Compound, Symmetry, System, Functional, Result
hexagonal YCuGe, "P63mc, no. 186", in the YAuGe lattice, DFT-LDA, density of states N(E) averaged over approximately EF ± 0.2 eV 0.160 states/eV per atom
tetragonal Sc2MoZn, "P4/mmm, no. 123", -, HISS, density of states N(E) averaged over approximately EF ± 0.2 eV 0.972 states/eV per atom; average vF 3.970 10⁵ m/s
tetragonal Hf5Cd, "P4/mmm, no. 123", +2% [100] uniaxial strain, DFT (PBEsol), density of states N(E) averaged over approximately EF ± 0.2 eV 1.190 states/eV per atom; energy relative to the unstrained structure 2.911 meV atom⁻¹; uniaxial tensile stress (negative in compression) 2.043 GPa
orthorhombic CoB, "Cmcm, no. 63", -, SCAN+rVV10, density of states N(E) averaged over approximately EF ± 0.2 eV 0.313 states/eV per atom; average vF 3.357 10⁵ m/s